Simulation summary

compound; space group; system; method; remark; result
Ac3O4; P-3m1; -; DFT (r2SCAN); -; "theoretical density 8.55 g/cc; decomposition energy (negative if stable) 21 meV per atom; E_coh 6.54 eV/atom; N(EF) 0.07 per eV per atom"
(10-13)-oriented Ti2BN surface; P63/mmc; -; DFT (r2SCAN); -; electron work function 3.66 eV
HfTiV4Mo2O20; P1; (-111) surface, slab: large; the study of adsorption in HSE06 (starting from r2SCAN's structures); -; HSE06 ΔE_ads(H) -1.93 eV
(102)-oriented kesterite Cu2BeSnSe4 surface; -; -; DFT (r2SCAN); may be polar; specific surface energy 0.49 J m⁻²
CuFeMo2O8; C2/c; -; r2SCAN+U; -; computed Eg 0.15 eV
CuSc2Ti5O14; P-1; -; r2SCAN+U; the magnetic order is undecided; "site magnetic moment (max.) 0.62 μ_B; saturation magnetisation μ_0M_s 0.05 T; energy advantage of parallel spin alignment over the best alternative arrangement 0.0 meV per magnetic atom"
KZr5O2N4; R-3m; -; DFT (r2SCAN); -; magnetic moment per atom 0.00 μ_B/atom
(010)-oriented Cd3Se2S surface; Cc; -; r2SCAN+rVV10; -; E_vac − E_VBM 6.04 eV
InTa3S6; P-62m; -; DFT (r2SCAN); -; "modulus of elasticity in shear 25 GPa; E 62 GPa"
(221)-oriented TcN surface; Pm-3m; -; DFT (r2SCAN); -; electron work function 4.73 eV
Ga2Si2O7; C2/m; -; DFT (r2SCAN); -; computed minimum direct energy gap 4.56 eV
Ba3MnO5; I4/mcm; -; DFT (r2SCAN); -; "theoretical density 5.84 g/cc; decomposition energy (negative if stable) 44 meV per atom; E_coh 5.27 eV/atom"
Zr6RhGa2; P-62m; neutral Ga vacancy defect, Ga-rich conditions; DFT (r2SCAN); -; energy of formation 3.39 eV
Zn2Ni(BF4)2F6; R-3; -; DD-RSH-CAM with spin-orbit coupling; -; computed DD-RSH-CAM minimum direct gap minus fundamental gap 0.00 eV
Li3Mn2N2; Pmma; -; DFT (r2SCAN); -; "modulus of elasticity in shear 56 GPa; E 133 GPa"
(01-12)-oriented Cs2Au surface; P-3m1; -; r2SCAN+rVV10; -; electron work function 1.87 eV